Computed values

When a Se(Nb) center in ferroelectric LiNbO3 (1 of 8 replaced) is calculated with r2SCAN+D3(BJ), the net spin moment of the cell is 1 μB and the largest spin moment on one atom is 0.146 μB.